First-principles data

According to r2SCAN+rVV10, the (10-10) surface of Sr2NiCu in P63/mmc (7.2 Å film) (remark: doubtful) has an electronic density of states near the Fermi level (within about 0.2 eV) of 0.732 states/eV per atom.

At the HSE12s level, a (010)-oriented Nb5Cr surface in Cmmm (thickness t = 13.4 Å) shows a workfunction of 4.65 eV.

At the DFT (r2SCAN) level, neutral V(Al) (13-fold site) in YMn2Al5 in I4/mmm (calculated in a cell of 32 atoms) shows an electronic density of states near the Fermi level (within about 0.4 eV) of 0.458 states/eV per atom, a spin polarisation of the electronic states near the Fermi level of -25.16 %, a net spin magnetic moment per cell of 26.1 μ_B and a maximum local spin moment of 3.566 μ_B.

According to hybrid DFT (HSE06), Ge6SiC in Cm has a computed band gap of 0.00 eV.

According to OFR2, Te(As) in chalcopyrite ZnSiAs2 (Te doping level: 25%) has a computed highest occupied to lowest unoccupied eigenvalue gap of 0.000 eV.

At the hybrid DFT (HSE06) level, a neutral Si interstitial in La2CoSi in R3m (28-atom cell) shows an electronic density of states near the Fermi level (within about 0.4 eV) of 0.763 states/eV per atom.

At the MACE-MPA-0 (machine-learned potential) level, Cu2InSb in Pmc2_1 shows a bulk modulus B of 69 GPa.

At the DFT (r2SCAN) level, a (100)-oriented NbSe4 surface in P4/mcc (thickness t = 11.8 Å) (remark: doubtful: it includes the strain energy of another functional's geometry) shows a specific surface energy of 0.12 J/m2.

According to DFT (r2SCAN), a (100)-oriented LaFeCN surface in P4/nmm (thickness t = 5.4 Å) has an electronic density of states near the Fermi level (within about 0.2 eV) of 0.341 states/eV per atom, a spin polarisation of the electronic states near the Fermi level of 16.47 % and a maximum local spin moment of 2.581 μ_B.

At the DFT (LDA) level, Pt(Au) in Pd5Au2Cu in I4/mmm (Pt doping level: 25%) (remark: doubtful: the k-mesh, or the interpolation on it, may be too coarse) shows an electronic density of states near the Fermi level (within about 0.4 eV) of 1.123 states/eV per atom.

According to DFT-PBEsol, In5N2As2Sb in Cm has a bulk modulus B of 70 GPa.

At the GW (G0W0 from PBEsol) level, CdGa2GeN4 in I-42m shows a computed band gap of 2.24 eV.

At the SOGGA11 level, neutral v(Ge) (next to 3 Ge, 2 Si, 2 Ti and 3 V) in Ti3VGe4Si4 in C2 (calculated in a cell of 36 atoms) shows an electronic density of states near the Fermi level (within about 0.4 eV) of 0.452 states/eV per atom.

At the DFT-PBEsol level, La3BiIn4O12 in Pm shows an electron band mass of 1.17 m₀.

At the BEEF-vdW level, Ni6InGa in P4/mmm shows a total magnetic moment per atom of 0.18 μB per atom.

At the DFT-PBEsol level, MgBePbGeP4 in I-4 shows a bulk modulus B of 69 GPa.